DFT results

| formula | symmetry | case | method | remark | result |
|---|---|---|---|---|---|
| Ag₆SnSb (silver tin antimonide) | P4/mmm | Ga-for-Sn substitution, substitution level 1/4 | HSE06 hybrid DFT | - | density of states within about 0.4 eV of the Fermi level 0.252 states/eV per atom |
| HfZrIn2N4 | Imma | - | GGA-PBEsol | - | density of states within about 0.4 eV of the Fermi level 0.194 states/eV per atom; energy of mixing from HfInN2 and ZrInN2 in the P4/nmm structure -1.239 meV/atom |
| Ru-Rh compound Ru₇Rh | P6̄m2 | Mn-for-Ru substitution (site 4 of 4), 14.3% Mn-doped | LDA (VWN) | - | density of states within about 0.4 eV of the Fermi level 0.960 states/eV per atom |
| BaRh₂Sb (barium rhodium antimonide) | R3̄m | Pb-for-Sb substitution, substitution level 1/8 | BEEF-vdW | - | density of states within about 0.4 eV of the Fermi level 0.513 states/eV per atom |
| Sr2NiSi3 | Pmm2 | neutral Si vacancy (next to 2 Ni and 1 Si), 24-atom cell | MS1 | - | density of states within about 0.4 eV of the Fermi level 0.378 states/eV per atom |
| CaLa2CSn | P2/m | Ga substituting for Sn, 1 in 6 | HSE06 hybrid DFT | - | density of states within about 0.4 eV of the Fermi level 0.360 states/eV per atom |
| Cu₃AgP₄Se₄ | Pm | - | GGA-PBEsol | - | density of states within about 0.4 eV of the Fermi level 0.213 states/eV per atom; energy of mixing from CuPSe and AgPSe in the Pnma structure 8.379 meV/atom |
| ordered PtS₀.₈Se₁.₂ | P3̄m1 | neutral native Pt interstitial, 60-atom host supercell | rVV10 | - | density of states within about 0.4 eV of the Fermi level 0.291 states/eV per atom |
| Rh-Pt-Ga compound Rh₆PtGa | C2/m | - | vdW-DF3-opt2 | - | density of states within about 0.4 eV of the Fermi level 1.237 states/eV per atom |
| HfZr2PtTe8 | P3m1 | - | GAM | - | density of states within about 0.4 eV of the Fermi level 0.284 states/eV per atom |
| Ta2W2Se7Te | Pm | Nb substituting for Ta (next to 6 Se), 12.5% Nb | HSE06+D3(BJ) | doubtful: the cells may differ in a second way, such as a distortion that only some of them made, so their differences needn't come from the stated change | density of states within about 0.4 eV of the Fermi level 0.284 states/eV per atom |
| Ta-Mo compound Ta₃Mo | P4/nmm | neutral Mo-site vacancy, 32-atom host supercell | HISS | - | density of states within about 0.4 eV of the Fermi level 0.837 states/eV per atom |
| Hf2Cu2SnSiAs2 | P-4m2 | - | GGA-PBEsol | - | density of states within about 0.4 eV of the Fermi level 0.202 states/eV per atom |
| Ag3Al5 | P2/m | neutral Al vacancy (next to 3 Ag and 9 Al), 32-atom cell | r²SCAN+SOC | - | density of states within about 0.4 eV of the Fermi level 0.310 states/eV per atom |
| ordered Mg₂.₅Zn₀.₅In | C2/m | neutral Zn antisite on the In site, 32-atom host supercell | HSE12 | - | density of states within about 0.4 eV of the Fermi level 0.324 states/eV per atom |
| Mg2Pt6B | Fm-3m | - | HISS | - | density of states within about 0.4 eV of the Fermi level 0.341 states/eV per atom |